Calculated properties

compound & case & method & remark & result \\
\hline
hydroxylated α-Al2O3(0001), with 5.1 terminal OH and 5.1 bridging OH per nm² & reaction O-H* + InMe3 → O-InMe2* + CH4 (first ligand exchange), 1.37 nm² cell & transition-state theory on rev-vdW-DF2//r2SCAN+rVV10 & r2SCAN+rVV10 missed its lab check on barriers & log10 of the gas-surface reaction rate per available site (s⁻¹) at a reactant partial pressure of 1 Torr and 100 °C 3.1; log10 of the gas-surface reaction rate per available site (s⁻¹) at a reactant partial pressure of 1 Torr and 200 °C 2.3; log10 of the gas-surface reaction rate per available site (s⁻¹) at a reactant partial pressure of 1 Torr and 300 °C 1.8; log10 of the gas-surface reaction rate per available site (s⁻¹) at a reactant partial pressure of 1 Torr and 400 °C 1.5; log10 of the first-order rate constant in s⁻¹ for barrier crossing from the adsorbed state at 100 °C 7.6; log10 of the first-order rate constant in s⁻¹ for barrier crossing from the adsorbed state at 200 °C 8.6 \\
Ge(100)-(2×1), with one H on each dimer atom & Zn atom (in C2H5Zn; bonded to C, and to Ge of the surface) of the adsorbed product of the step Ge-H* + ZnEt2 → Ge-ZnEt* + C2H6, coverage 0.78 per nm² & r2SCAN ΔSCF on r2SCAN+rVV10 geometries & not checked against measurements; the product may have lower forms & Zn 2p3/2 binding-energy shift from the gas-phase ZnEt2 reference (Zn bonded to 2 C) -1.36 eV; initial-state part of the Zn 2p3/2 shift (relative to Zn bonded to 2 C in gaseous ZnEt2) 0.74 eV; final-state (screening) part of the Zn 2p3/2 shift (relative to Zn bonded to 2 C in gaseous ZnEt2) -2.10 eV \\
amorphous In-Zn oxide (In:Zn = 5:1) & O atom (bonded to 3 In and 1 Zn; 2.93 Å from the defect) at an O vacancy holding two H (charge +2; as one H on metal and a hydroxyl; the missing O was bonded to 3 In; nearest metals In at 2.0 Å, In at 2.3 Å, In at 2.7 Å, Zn at 2.8 Å and In at 3.5 Å) & r²SCAN & such values missed their lab check; a learned potential made the glass & ¹⁷O quadrupolar coupling constant C_Q 1.17 MHz; electric-field-gradient (EFG) asymmetry η 0.25 \\
Y-substituted rutile TiO$_{2}$ (8-f.u. supercell, 2 Y_Ti, 1 oxygen vacancy) & lowest arrangement found, (101) film clamped to the lattice of MoO2, space group P1, the ideal rutile cell's axes & DFT-LDA & not checked against measurements; the film keeps a shear from its dopants' order & unit cell parameter a 4.631 Å; lattice constant b 4.823 Å; c-axis length 3.094 Å \\
fluorine-terminated m-HfO$_{2}$(001) with a bridging F density of 7.6 nm⁻² & C atom (bonded to 3 H and C; one of 2 alike) of intact adsorbed Ru(EtCp)2, coverage 0.95 per nm² & r2SCAN ΔSCF on r2SCAN+rVV10 geometries & its lab check passed, but had no case like this; one of several forms of this termination; the surface is metastable, as it has a lower form & E$_{B}$(C 1s) (adsorbate-free surface E$_{vac}$ = 0, calibrated to one experimental line) 289.91 eV \\
gaseous CoMe(CO)3 & name: tricarbonyl(methyl)cobalt & binary-encounter-Bethe (BEB) theory on G0W0 levels//ωB97X-D3(BJ) & not checked against measurements; a ground state's spin is unsure & Maxwellian electron-impact ionization rate coefficient at T$_{e}$ = 2 eV 5.2e-16 m³/s; Maxwellian electron-impact ionization rate coefficient at T$_{e}$ = 3 eV 3.3e-15 m³/s; Maxwellian electron-impact ionization rate coefficient at T$_{e}$ = 5 eV 1.9e-14 m³/s; Maxwellian electron-impact ionization rate coefficient at T$_{e}$ = 10 eV 1e-13 m³/s \\
H-adsorbed Rh(100) (θ = 3.5 H/nm², initially adsorbate-free surface) & 1.15 nm² cell & r2SCAN+rVV10 & its electronic state is in doubt & mean Bader charge before modification of surface Rh bonded to 2 H of the added atoms -0.04 e; post-modification mean Bader charge of surface Rh bound to 2 added H 0.08 e; ⟨d(Rh–Rh)⟩ of the intact back bonds before modification for surface Rh bonded to 2 of the added H atoms 2.650 Å; mean Rh–Rh back-bond length after modification, intact back bonds of surface Rh bonded to 2 added H 2.672 Å \\
amorphous In-Ga oxide (In:Ga = 3:1) & O atom (neighbours Ga at 1.88 Å (which has 4 O), Ga at 1.89 Å (4 O), In at 2.23 Å (6 O)), defect-free, quenched sample 5, 1 eV broadening, energy scale calibrated to ZnO's measured peak & r2SCAN with half a core hole & not checked against measurements; a learned potential made the glass & absolute height of the 1st of 2 peaks in the oxygen K-edge absorption spectrum 1.24 Mb; O K-edge XAS peak cross-section (peak 2 of 2) 0.80 Mb \\